First-principles data

1. wurtzite ZnS with Mg on 33.3% of the cation sites, stress-free, one quasi-random Zn32Mg16S48 cell: r2SCAN+rVV10 (remark: not checked against measurements) static k value perpendicular to the c-axis at fixed strain 7.53, low-frequency dielectric constant for E ∥ c, clamped cell 7.99, in-plane optical dielectric constant (perpendicular to c) 4.80, εzz^∞ (z ∥ c) 4.89
2. GaN (wurtzite), Mg content 12.5% and W content 4.17% of cation sites, fully relaxed, single Ga40Mg6W2N48 SQS: DFT (PBEsol) (remark: not checked against measurements) static k value perpendicular to the c-axis at fixed strain 11.06, low-frequency dielectric constant for E ∥ c, clamped cell 12.90
3. wurtzite ZnS with Mg on 50% of the cation sites, stress-free, one quasi-random Zn24Mg24S48 cell: DFT (LDA) (remark: not checked against measurements) static k value perpendicular to the c-axis at fixed strain 7.55, low-frequency dielectric constant for E ∥ c, clamped cell 8.06, in-plane optical dielectric constant (perpendicular to c) 5.06, εzz^∞ (z ∥ c) 5.17
4. wurtzite ZnO with Li on 4.17% of the cation sites and compensating vacancies on 2.08% of the O sites, stress-free, one quasi-random Zn46Li2O47 cell: DFT (PBEsol) (remark: not checked against measurements) static k value perpendicular to the c-axis at fixed strain 9.71, low-frequency dielectric constant for E ∥ c, clamped cell 10.61
5. wz-ZnO alloyed with S at an anion fraction of 8.33%, supercell of Zn48O44S4, σij = 0 for all components: r2SCAN+rVV10 (remark: not checked against measurements) static k value perpendicular to the c-axis at fixed strain 8.93, low-frequency dielectric constant for E ∥ c, clamped cell 9.86
6. wurtzite GaN with Be on 16.7% of the cation sites and Hf on 16.7% of the cation sites, stress-free, one quasi-random Ga32Be8Hf8N48 cell: hybrid DFT (HSE06) (remark: not checked against measurements) static k value perpendicular to the c-axis at fixed strain 10.92, low-frequency dielectric constant for E ∥ c, clamped cell 14.41
7. wurtzite ZnS with Cd on 16.7% of the cation sites, stress-free, one quasi-random Zn40Cd8S48 cell: DFT (r2SCAN) (remark: not checked against measurements) static k value perpendicular to the c-axis at fixed strain 8.43, low-frequency dielectric constant for E ∥ c, clamped cell 8.96, in-plane optical dielectric constant (perpendicular to c) 5.37, εzz^∞ (z ∥ c) 5.47
8. In-doped wurtzite Zn0.67Mg0.33O with In on 4.17% of cation sites and charge-compensating vacancies on 2.08% of cation sites, fully relaxed, single Zn29Mg16In2O48 SQS: hybrid DFT (HSE06) (remark: not checked against measurements) static k value perpendicular to the c-axis at fixed strain 7.11, low-frequency dielectric constant for E ∥ c, clamped cell 10.24
9. wurtzite Al0.67Sc0.33N with As on 8.33% of the anion sites, stress-free, one quasi-random Al32Sc16N44As4 cell: DFT (LDA) static k value perpendicular to the c-axis at fixed strain 11.43, low-frequency dielectric constant for E ∥ c, clamped cell 14.88
10. wurtzite ZnO with Ca on 25% of the cation sites, (0001) film at +2% biaxial strain, one quasi-random Zn36Ca12O48 cell: DFT (PBEsol) (remark: not checked against measurements) static k value perpendicular to the c-axis at fixed strain 9.55, low-frequency dielectric constant for E ∥ c, clamped cell 12.11